Si, pair made of a Si interstitial and In at a substitutional site, charge 0, spin 1/2, about Cs symmetry, nucleus: Si with 3 Si at 2.34 to 2.35 Å and 1 In at 2.59 Å, 2.94 Å from the atom with the most spin by DD-PBE0 on HSE06 geometries (remark: probably depends on the cell's size; the isotropic part lacks core polarization) -> Si-29 contact hyperfine constant -28.2 MHz, anisotropic part b of the silicon-29 hyperfine interaction (where A∥ = a + 2b) -2.81 MHz